- interstitial-type H defect near the boundary of non-crystalline Al2O3 on non-crystalline In3GaZn2O8, amorphous In3GaZn2O8 layer, 0.5 Å away from interface 1, bonded to 1 oxygen when the charge is +1, and to 1 indium and 1 zinc when it is -1: HSE06 hybrid DFT (remark: one site in one model) spin-only total magnetic moment of the supercell, charge state 0 1 μ_B, intrinsic atomic orbital (IAO) partial charge of H in charge state 0 0.06 e, largest Hirshfeld-projected spin on any one atom, an H atom, charge state 0 0.63 μ_B
- Au adatom on freestanding monolayer 1T-HfS2: HSE06 hybrid DFT (remark: such sites, shapes and spins missed their lab check) spin magnetic moment per supercell, charge state +1 0.0 μ_B, minimum Au–S distance for defect charge +1 2.27 Å, Au atom height h relative to the outer atomic plane of the sheet at charge +1 0.76 Å, net Bader charge of Au in the +1 charge state 0.10 e, spin magnetic moment per supercell, charge state -1 0.0 μ_B, minimum Au–Hf distance for defect charge -1 2.69 Å
- O dangling bond (backed by one Si) near the interface of SiO2 on Si(001) under 1.5% biaxial compression, a-SiO2 side of interface 1, d = 5.4 Å: HSE06 hybrid DFT (remark: one site in one model) spin-only total magnetic moment of the supercell, charge state -1 0.00 μ_B, shortest bond length of the O atom, to Si, charge state -1 1.531 Å, intrinsic atomic orbital (IAO) partial charge of O in charge state -1 -1.06 e
- S substitutional at the Se site of freestanding single-layer 1T-PtSe2: HSE06 hybrid DFT (remark: such sites, shapes and spins missed their lab check) spin magnetic moment per supercell, charge state 0 0.0 μ_B, minimum S–Pt distance for defect charge 0 2.40 Å, net Bader charge of S in the 0 charge state -0.31 e
- interstitial-type H defect near the boundary of non-crystalline SiO2 on non-crystalline InGaZnO4, 0.6 Å from interface 2 in a-SiO2, bonded to 1 O for q = +1 and to 1 Si for q = -1: HSE06 hybrid DFT (remark: one site in one model) spin-only total magnetic moment of the supercell, charge state +1 0.00 μ_B, shortest bond length of the H atom, to O, charge state +1 0.971 Å, intrinsic atomic orbital (IAO) partial charge of H in charge state +1 0.42 e
- Y substituting for Mo in free-standing monolayer 2H-MoTe2: HSE06 hybrid DFT (remark: the spin is unsure; may be a broken-symmetry spin state; such sites, shapes and spins missed their lab check) spin magnetic moment per supercell, charge state -1 2 μ_B
- near-interface O vacancy in Al2O3/Al0.25Ga0.75N(0001), a-Al2O3/Al0.25Ga0.75N(000-1) N-face, interface 2, 4.7 Å into the a-Al2O3, site bonded to 3 Al: HSE06 hybrid DFT (remark: one site in one model) spin-only total magnetic moment of the supercell, charge state +2 0.00 μ_B, shortest Al–Al internuclear distance across the vacancy with defect charge q = +2 3.31 Å
- interstitial H near the Si(001)/Si3N4 interface, 0.3 Å into the Si from interface 2, bonded to 1 N at charge +1, bonded to 1 Si at charge -1: HSE06 hybrid DFT (remark: one site in one model) spin-only total magnetic moment of the supercell, charge state -1 0.00 μ_B, shortest bond length of the H atom, to Si, charge state -1 1.483 Å, intrinsic atomic orbital (IAO) partial charge of H in charge state -1 -0.14 e
- an O vacancy near the interface of amorphous Al2O3 on amorphous InGaZn4O7, 5.0 Å into the amorphous InGaZn4O7 from interface 1, at a site bonded to 1 Ga + 3 Zn: HSE06 hybrid DFT (remark: one site in one model) spin-only total magnetic moment of the supercell, charge state 0 0.00 μ_B, shortest distance between neighboring atoms across the vacancy, Ga-Zn, charge state 0 2.50 Å
- single Mo impurity in hydrogenated a-SiC with 42% H, charge q = 0, average of all cells: r2SCAN meta-GGA (remark: the glass is a bond-switching model; a saddle is unconfirmed) total spin magnetic moment at the top of the migration barrier 0 μ_B, shortest interatomic distance to Mo at the migration transition state 1.82 Å, host strain energy at the saddle point of the hop 5.27 eV
- interstitial-type O defect near the boundary of non-crystalline HfO2 on non-crystalline In3GaZn2O8, 1.8 Å into the amorphous In3GaZn2O8 from interface 1, bonded to 1 Hf + 1 O at charge +2, bonded to 1 Hf + 2 Zn at charge -2: HSE06 hybrid DFT (remark: one site in one model; its depth differs with its charge) spin-only total magnetic moment of the supercell, charge state -1 1 μ_B, shortest bond length of the O atom, to Zn, charge state -1 2.087 Å, intrinsic atomic orbital (IAO) partial charge of O in charge state -1 -0.65 e, largest Hirshfeld-projected spin on any one atom, an O atom, charge state -1 0.79 μ_B
- titanium substituting for gallium together with added hydrogen near the amorphous Al2O3/amorphous InGa3Zn2O8 interface, a-InGa3Zn2O8 side of interface 1, d = 2.2 Å: HSE06 hybrid DFT (remark: one site in one model) spin-only total magnetic moment of the supercell, charge state +1 1 μ_B, largest Hirshfeld-projected spin on any one atom, an Ti atom, charge state +1 0.83 μ_B